{"formula": "(100)-oriented PoGa2Se4 surface", "sg": "I4/m", "case": "11.3 Å film", "xc": "GGA-PBEsol", "EA [eV]": 4.6}